According to HISS, a germanium dangling bond with three germanium neighbors after chlorine addition, close to the interface of HfO2 with Ge(001) (0.4 Å into the Ge from interface 1, the upper (001) face of Ge against HfO2) (remark: one site in one model; one charge is only metastable; a lower structure may be missing; the passivant also bonds to other atoms; the same calculation in HSE06 missed its lab check) has an ε(+2/0) − E_VBM, Ge of -0.33 eV.
According to HISS, a regular Ge-Ge bond with added 2 H near the interface of GeO2 on Ge(001) (model 2) (0.0 Å into the Ge from interface 1) (remark: one site in one model; a metastable level in HSE06; the passivant doesn't stay bonded at the defect; the defect moves or rebonds away from this site; the same calculation in HSE06 missed its lab check) has an ε(+2/+1) − E_VBM, Ge of 0.25 eV.
At the HSE06 level, interstitial O near the Al2O3/Ge(001) interface (1.5 Å into the Ge from interface 2, the lower (001) face of Ge against Al2O3, bonded to 2 Ge at charge 0, bonded to 1 Al + 2 Ge at charge -2) (remark: one site in one model; a metastable level; not converged with the cell's size; this method missed its lab check) shows an ε(-1/-2) − E_VBM, Ge of 0.56 eV, a trap depth below the Ge conduction band, -1/-2 transition of 0.10 eV, a thermodynamic charge-state transition energy (-1/-2) measured from the valence band top of amorphous Al2O3 of 2.82 eV and a trap level (-1/-2) below EC of a-Al2O3 of 2.62 eV.